Simulation summary

Task: estimate the r²SCAN result for BaMg$_{2}$P$_{2}$O$_{8}$ in P-3.
Answer: theoretical band gap 5.50 eV

Q: What does HSE give for the (110) surface of K2LiInAs2 in Cmce (4.9 Å film)?
A: The theoretical band gap is 1.21 eV.

Task: estimate the LDA result for substitutional W on the Zr site (site 2 of 4) in zirconium telluride Zr$_{5}$Te$_{6}$ in P-3m1 (substitution level 1/15).
Answer: density of states within about 0.4 eV of the Fermi level 0.668 states/eV per atom

Q: What does GGA-PBEsol give for the (100) facet of calcium aluminum telluride CaAl$_{2}$Te$_{4}$ in I422 (film 8.0 angstroms in thickness)?
A: The electron affinity is 3.74 eV.

Task: estimate the HSE result for a neutral vacancy on the Hf sublattice (next to 2 Hf, 2 In and 10 Zn) in Hf-Zn-In compound Hf$_{2}$Zn$_{3}$In in Fmmm (relative to the pure elements, supercell of 36 atoms) (remark: doubtful: it includes the strain energy of another functional's geometry).
Answer: defect formation energy 2.33 eV

Q: What does MS-B86bl give for a two-dimensional crystal of tantalum tungsten selenide Ta$_{4}$WSe$_{10}$ in Cm (number of layers: 2)?
A: The theoretical band gap is 0.00 eV.

Q: What does N12 give for the Ba-Au-Cu compound BaAu$_{8}$Cu$_{4}$ in C2/m?
A: The density of states within about 0.4 eV of the Fermi level is 0.252 states/eV per atom.

Task: estimate the HSE result for the (001) facet of tungsten titanium oxide WTiO$_{4}$ in P2$_{1}$ (film 10.1 angstroms in thickness).
Answer: theoretical smallest direct gap 0.909 eV

Task: estimate the MACE-MPA-0 (machine-learned potential) result for AuBiOS in Cmme.
Answer: energy of formation -0.68 eV per atom

Q: What does r²SCAN give for a neutral vacancy on the Mg sublattice in magnesium yttrium hafnium oxide MgY$_{2}$HfO$_{6}$ in P2$_{1}$/c (relative to the pure elements, supercell of 40 atoms)?
A: The defect formation energy is 9.96 eV.

Task: estimate the MS-B86bl result for NbWMo2 in Immm.
Answer: density of states within about 0.2 eV of the Fermi level 0.438 states/eV per atom and mean Fermi velocity 7.677 10⁵ m/s

Q: What does mTASK give for substitutional Zn on the Cu site in barium yttrium copper telluride BaYCuTe$_{3}$ in Cmcm (with 25% zinc)?
A: The theoretical widest gap near the Fermi level is 1.584 eV and the theoretical gap between filled and empty levels is 0.000 eV.